1. amorphous indium gallium oxide with an atomic In:Ga ratio of 3:1, O atom (bonded to 2 In and 1 Ga at 1.90 to 2.18 Å), defect-free, quenched sample 7: LAK on r2SCAN geometries (remark: such values missed their lab check; a learned potential made the glass) oxygen-17 quadrupolar coupling C_Q 4.20 MHz
2. amorphous InGaZnO_x (In/Ga/Zn molar ratio 1/4/1), O atom (bonded to 2 Ga and 2 Zn; 2.87 Å from the defect) at interstitial H (charge +1; as a hydroxyl; nearest metals Ga at 2.3 Å, Zn at 2.4 Å, Zn at 2.4 Å, Ga at 2.7 Å and Ga at 3.0 Å): HSE06 on r2SCAN geometries (remark: such values missed their lab check; a learned potential made the glass) oxygen-17 quadrupolar coupling C_Q 4.48 MHz
3. amorphous InGaZnO_x (In/Ga/Zn molar ratio 2/3/1), O atom (neighbours Ga at 1.94 Å (which has 5 O), In at 2.14 Å (6 O), Zn at 2.14 Å (4 O), In at 2.17 Å (6 O); 4.0 Å from the defect) at an O vacancy holding one H (charge +1; as H on metal; the missing O was bonded to 2 Ga and 1 Zn; nearest metals Ga at 1.7 Å, Ga at 1.7 Å, Zn at 2.6 Å, Ga at 3.5 Å and Zn at 3.5 Å): DFT (r2SCAN) (remark: such values missed their lab check; a learned potential made the glass; includes a lasting rearrangement of the glass) oxygen-17 quadrupolar coupling C_Q -1.88 MHz, asymmetry η_Q of the quadrupole coupling tensor 0.62
4. amorphous indium gallium oxide with an atomic In:Ga ratio of 1:2, O atom (bonded to 1 In and 3 Ga at 1.84 to 2.38 Å), defect-free, quenched sample 8: LAK on r2SCAN geometries (remark: such values missed their lab check; a learned potential made the glass) oxygen-17 quadrupolar coupling C_Q 2.93 MHz
5. amorphous InGaZnO_x (In/Ga/Zn molar ratio 5/1/3), O atom (bonded to 2 In and 2 Zn; 3.14 Å from the defect) at an O vacancy (charge 0; the missing O was bonded to 2 In and 2 Zn; nearest metals Zn at 1.6 Å, Zn at 1.7 Å, In at 2.0 Å, In at 2.3 Å and Ga at 3.3 Å): HSE06 on r2SCAN geometries (remark: such values missed their lab check; a learned potential made the glass; the structure isn't a minimum in HSE06) oxygen-17 quadrupolar coupling C_Q 2.51 MHz
6. amorphous InGaZnO_x (In/Ga/Zn molar ratio 2/1/2), O atom (bonded to 3 In and 1 Zn; 3.12 Å from the defect) at two interstitial H from a split H2 (charge 0; as one H on metal and a hydroxyl; the metals nearest to either H are In at 1.9 Å, Zn at 2.4 Å, Zn at 2.4 Å, Zn at 2.5 Å and Zn at 2.5 Å): DFT (r2SCAN) (remark: such values missed their lab check; a learned potential made the glass) oxygen-17 quadrupolar coupling C_Q 2.59 MHz, asymmetry η_Q of the quadrupole coupling tensor 0.20
7. a-InGaZnO4 obtained at a quenching rate of 3 K ps⁻¹, O atom (bonded to 1 In, 1 Ga and 1 Zn at 1.84 to 2.20 Å) (the higher in coupling of 2 such), defect-free, quenched sample 6: LAK on r2SCAN geometries (remark: such values missed their lab check; a learned potential made the glass) oxygen-17 quadrupolar coupling C_Q 4.89 MHz
8. amorphous InGaZnO_x (In/Ga/Zn molar ratio 1/3/6), O atom (bonded to 1 Ga and 2 Zn; to 1 In, 1 Ga and 1 Zn without the defect; 3.77 Å from the defect) at an O vacancy (charge +2; the missing O was bonded to 2 Ga and 2 Zn; nearest metals Zn at 2.1 Å, Ga at 2.5 Å, Zn at 2.5 Å, Ga at 3.3 Å and Ga at 3.3 Å): DFT (r2SCAN) (remark: such values missed their lab check; a learned potential made the glass; includes a lasting rearrangement of the glass) oxygen-17 quadrupolar coupling C_Q 4.54 MHz, asymmetry η_Q of the quadrupole coupling tensor 0.68
9. Ga2O3 with an amorphous structure, O atom (bonded to 3 Ga; 2.94 Å from the defect) at interstitial H (charge +1; as a hydroxyl; nearest metals Ga at 2.4 Å, Ga at 2.5 Å, Ga at 3.0 Å, Ga at 3.1 Å and Ga at 3.2 Å): LAK on r2SCAN geometries (remark: such values missed their lab check; a learned potential made the glass) oxygen-17 quadrupolar coupling C_Q 5.22 MHz
10. amorphous In-Zn oxide (In:Zn = 2:1), O atom (of a hydroxyl; neighbours Zn at 1.98 Å (which has 4 O), In at 2.21 Å (3 O); H at 0.980 Å; 0.98 Å from the defect) at interstitial H (charge -1; as a hydroxyl; nearest metals Zn at 2.4 Å, In at 2.5 Å, Zn at 2.6 Å, In at 2.8 Å and In at 3.1 Å): DFT (r2SCAN) (remark: such values missed their lab check; a learned potential made the glass; metals trap two of the electrons, and in HSE06 such forms are almost never as stable as charge +1; includes a lasting rearrangement of the glass) oxygen-17 quadrupolar coupling C_Q -5.46 MHz, asymmetry η_Q of the quadrupole coupling tensor 0.75
11. amorphous gallium zinc oxide with an atomic Ga:Zn ratio of 1:1, O atom (bonded to 2 Ga and 1 Zn; 3.35 Å from the defect) at an O vacancy (charge 0; the missing O was bonded to 1 Ga and 3 Zn; nearest metals Zn at 1.5 Å, Zn at 1.6 Å, Zn at 1.9 Å, Ga at 1.9 Å and Zn at 3.7 Å): DFT (r2SCAN) (remark: such values missed their lab check; a learned potential made the glass) oxygen-17 quadrupolar coupling C_Q 4.95 MHz, asymmetry η_Q of the quadrupole coupling tensor 0.53
12. amorphous InGaZnO_x (In/Ga/Zn molar ratio 1/2/1), O atom (bonded to 2 In and 1 Ga; 3.60 Å from the defect) at an O vacancy holding one H (charge -1; as H on metal; the missing O was bonded to 2 In and 1 Ga; nearest metals Zn at 1.6 Å, Ga at 1.7 Å, In at 2.3 Å, In at 2.5 Å and In at 3.7 Å): DFT (r2SCAN) (remark: such values missed their lab check; a learned potential made the glass; metals trap two of the electrons, and in HSE06 such forms are almost never as stable as charge +1) oxygen-17 quadrupolar coupling C_Q 5.37 MHz, asymmetry η_Q of the quadrupole coupling tensor 0.25
13. amorphous indium zinc oxide with an atomic In:Zn ratio of 1:2, O atom (bonded to 1 In and 3 Zn; 3.12 Å from the defect) at an O vacancy holding one H (charge +1; as H on metal; the missing O was bonded to 5 Zn; nearest metals Zn at 1.9 Å, Zn at 2.0 Å, Zn at 2.1 Å, Zn at 2.4 Å and Zn at 2.5 Å): DFT (r2SCAN) (remark: such values missed their lab check; a learned potential made the glass) oxygen-17 quadrupolar coupling C_Q 3.03 MHz, asymmetry η_Q of the quadrupole coupling tensor 0.55
14. amorphous In-Ga oxide (In:Ga = 2:1), O atom (bonded to 3 In and 1 Ga at 1.92 to 2.25 Å), defect-free, quenched sample 7: LAK on r2SCAN geometries (remark: such values missed their lab check; a learned potential made the glass) oxygen-17 quadrupolar coupling C_Q -1.71 MHz
15. amorphous InGaZnO_x (In/Ga/Zn molar ratio 3/1/1), O atom (bonded to 2 In and 1 Ga; 2.88 Å from the defect) at an O vacancy holding one H (charge +1; as H on metal; the missing O was bonded to 3 In; nearest metals In at 2.0 Å, In at 2.1 Å, In at 2.3 Å, Zn at 2.8 Å and Ga at 3.3 Å): DFT (r2SCAN) (remark: such values missed their lab check; a learned potential made the glass; includes a lasting rearrangement of the glass) oxygen-17 quadrupolar coupling C_Q 3.93 MHz, asymmetry η_Q of the quadrupole coupling tensor 0.29
16. amorphous InGaZnO_x (In/Ga/Zn molar ratio 2/1/3), O atom (bonded to 1 In and 2 Zn; 3.88 Å from the defect) at an O vacancy (charge 0; the missing O was bonded to 2 In and 1 Zn; nearest metals In at 2.0 Å, Zn at 2.3 Å, In at 2.6 Å, Zn at 2.6 Å and In at 3.0 Å): LAK on r2SCAN geometries (remark: such values missed their lab check; a learned potential made the glass; it may ionize in a larger cell; the sign means little, as η is near 1) oxygen-17 quadrupolar coupling C_Q -2.08 MHz